Simulation summary

crystal; symmetry; theory; remark; result
rhombohedral lithium bismuth scandium sulfide Li4BiSc3S8; R-3m; DFT-r2SCAN; -; "electric field gradient Vzz at Bi -2.52 ×10²¹ V/m²; ηQ(Bi) 0.00; magnitude of the Bi quadrupole coupling constant 25.7 MHz; maximum bismuth nuclear quadrupole resonance (NQR) frequency 4.28 MHz; electric field gradient Vzz at Sc -0.60 ×10²¹ V/m²; ηQ(Sc) 0.66"
orthorhombic palladium platinum germanide PdPt6Ge; Fmmm; DFT-r2SCAN; -; formation energy from the elements -0.11 eV/atom
orthorhombic tungsten beryllium boride W4BeB3; Pmm2; DFT-r2SCAN; -; "n(W 5d) per atom summed over filled states 4.9; band center ε_5d − EF of occupied W states -4.06 eV; n(B 2p) per atom summed over filled states 2.6; band center ε_2p − EF of occupied B states -5.75 eV"
tetragonal scandium cobalt arsenide Sc5Co2As; I4/mcm; DFT-r2SCAN; -; "⟨V_Bader⟩(Sc) 13.4 Å³; ⟨V_Bader⟩(Co) 25.1 Å³; ⟨V_Bader⟩(As) 32.9 Å³"
triclinic Ag2OF3; P-1; r²SCAN+rVV10; -; "density of states effective mass for electrons 5.1 m₀; CB effective density of states at 300 K 2.9e+20 per cm³; energy difference from the first conduction band to the next with the same spin 0.06 eV; effective mass (holes) 8.4 m₀; DOS effective mass m*_DOS (holes) 9.4 m₀; effective density of states in the valence band at 300 K 7.3e+20 per cm³"
CuFeCm2O6; P21/c; r²SCAN+U; -; "E above hull 26 meV atom⁻¹; mass density 10.2 g/cm3; total magnetization 3 μB per formula unit; spin-orbit-corrected formation energy per atom -2.423 eV/atom"
monoclinic intermetallic Ca8ZnGa2; C2/m; DFT-r2SCAN; -; "44 component of the elastic stiffness tensor in Voigt notation 27.4 GPa; 55 component of the elastic stiffness tensor in Voigt notation 11.2 GPa; 66 component of the elastic stiffness tensor in Voigt notation 25.5 GPa; 15 component of the elastic stiffness tensor in Voigt notation -4.8 GPa; 25 component of the elastic stiffness tensor in Voigt notation 0.4 GPa; 35 component of the elastic stiffness tensor in Voigt notation -0.6 GPa"
tetragonal intermetallic TiPd4Zn2Sn; P4/mmm; DFT-r2SCAN; -; "L* value 80; CIELAB a* (+ red, − green) 1; b* (CIELAB color) 7; C* 7"
monoclinic sodium plutonium vanadium selenide Na3Pu2VSe6; C2/m; DFT-r2SCAN; -; Fermi-level density of states 0.17 per eV per atom
tetragonal copper nickel silicide Cu2NiSi; P4/mmm; DFT-r2SCAN; -; "Re(ε) at 633 nm -5.6; imaginary permittivity ε″ at 633 nm 16"
monoclinic C5H5CuIN3O2; P21/c; DFT-HSE06; -; calculated band gap 1.29 eV
orthorhombic barium aluminum iridium oxide Ba5AlIr2O11; Pnma; DFT-r2SCAN; -; "average Ba Bader charge 1.59 e; average Al Bader charge 2.54 e; average Ir Bader charge 1.78 e; average O Bader charge -1.28 e"
monoclinic C10H19NO; P21; r²SCAN+rVV10; -; "11 component of the elastic stiffness tensor in Voigt notation 35.2 GPa; 12 component of the elastic stiffness tensor in Voigt notation 4.9 GPa; 13 component of the elastic stiffness tensor in Voigt notation 8.8 GPa; 22 component of the elastic stiffness tensor in Voigt notation 18.9 GPa; 23 component of the elastic stiffness tensor in Voigt notation 9.7 GPa; 33 component of the elastic stiffness tensor in Voigt notation 15.3 GPa"
triclinic C23H13Cl2NO; P-1; r²SCAN+rVV10 shifted to the HSE06 gap; -; "calculated excess of the optical onset over the energy gap 0.00 eV; absorption threshold for vertical transitions at α = 10 μm⁻¹ 2.25 eV; direct-transition absorption coefficient α(589 nm) 0.00 per μm; limiting efficiency of a 0.5-micrometre-thick solar cell based on the direct absorption spectrum 16.7 %"
orthorhombic mercury zinc oxide HgZn3O4; Pmn21; DFT-HSE06; -; "calculated smallest direct band-gap energy Eg,dir 1.23 eV; calculated electronic band gap Eg with SOC included 1.22 eV; calculated direct band gap with SOC 1.22 eV"
monoclinic AlInCu2Se2S2; C2; DFT-r2SCAN; -; "me* (4° from a*) 0.15 m₀; electron effective mass along a direction 4° from [001] 0.17 m₀; b-axis electron effective mass 0.18 m₀"
tetragonal calcium manganese oxide Ca4MnO5; I4/m; r²SCAN+U; -; electron band mass 0.75 m₀
hexagonal intermetallic Sc2CrAl3; P63/mmc; DFT-r2SCAN; -; "unscreened free-carrier plasma energy ħω_p 2.43 eV; lowest principal unscreened plasma frequency 2.25 eV; lowest plasmon frequency 15.30 eV; −ε′/ε″ (633 nm) 0.02; solar-weighted absorptance of an optically thick sample 43 %; daylight transmittance of a 10 nm film 23 %"
tetragonal intermetallic TaV2Al4; I4/mmm; DFT-r2SCAN; -; Fermi-level density of states 0.56 per eV per atom
NaCa2ScCl8; P2/m; r²SCAN+rVV10 shifted to the HSE06 gap; -; "absorption threshold for vertical transitions at α = 1 μm⁻¹ 5.40 eV; calculated excess of the optical onset over the energy gap 0.04 eV; absorption threshold for vertical transitions at α = 10 μm⁻¹ 5.58 eV; direct-transition absorption coefficient α(589 nm) 0.00 per μm; limiting efficiency of a 0.5-micrometre-thick solar cell based on the direct absorption spectrum 0.0 %"
orthorhombic rhodium zinc boride Rh7Zn5B3; Pmma; DFT-r2SCAN; metallic, and in good metals electrons carry most of the heat; "electronic contribution to the thermal conductivity (WF law, PBEsol, 300 K) 48 W/m·K; B/G 2.44; vl 5.71 km s⁻¹; transverse sound velocity 2.94 km s⁻¹; average sound velocity 3.29 km s⁻¹; TD 427 K; κph,min 1.2 W/m·K"
monoclinic TcYbSi2O7; C2; r²SCAN shifted to the HSE06 gap; -; "static refractive index n(0) 2.45; clamped-ion dielectric permittivity ε(∞) 6.01; index of refraction n for 589 nm light 1.71; zero-frequency electronic birefringence Δn(0) 1.310; optical birefringence at 589 nm 0.981; absorption threshold for vertical transitions at α = 1 μm⁻¹ 1.06 eV"
monoclinic Al2SiTe6; C2/c; r²SCAN+rVV10; -; calculated band gap 1.42 eV
rhombohedral intermetallic NiPt3Al4; R3; DFT-r2SCAN; -; "reflectance at 450 nm 50 %; reflectance at 550 nm 44 %; reflectance at 633 nm 49 %; reflectance at 650 nm 51 %"